Calculated properties

PBE predicts that Ag<sub>3</sub>CuSn<sub>2</sub> (No. 71) has a density of states within about 0.2 eV of the Fermi level of 0.333 states/eV per atom. PBE gives the (11-20) surface plane of ordered Sn<sub>0.25</sub>Si<sub>0.25</sub>Ge<sub>0.5</sub> (No. 160) (film thickness: 8.4 Å, termination: H) a surface energy relative to the bulk and H2 molecules of 0.235 J/m². PBE gives Cd<sub>3</sub>CoSe<sub>4</sub> (No. 38) a volume of 27.6 Å³ per atom. Measurements on Al2O3 (C2/m) find a band gap of 7.4 eV (θ). mBJ predicts that theta-Al<sub>2</sub>O<sub>3</sub> has a calculated widest gap near the Fermi level of 6.513 eV and a calculated gap between filled and empty levels of 6.513 eV. LDA gives Cs<sub>2</sub>NbSbO<sub>6</sub> (No. 225) a bulk modulus of 176 GPa. PBE gives TiVSi<sub>4</sub> (No. 38) a volume of 13.7 Å³ per atom. rSCAN predicts that a substitutional Cd impurity at the Y site in zircon-type YVO<sub>4</sub> (25% Cd doping) (remark: doubtful) has a net spin moment of the cell of 1 μB. MACE-MPA-0 (machine-learned potential) predicts that ordered Cs<sub>0.25</sub>K<sub>0.5</sub>Na<sub>0.25</sub> (No. 123) has a shear modulus (Hill average) of 0.75 GPa, a Young's modulus (Hill average) of 2.10 GPa, an elastic constant C11 of 3.79 GPa, an elastic constant C12 of 3.42 GPa, an elastic constant C13 of 3.91 GPa and an elastic constant C33 of 5.35 GPa.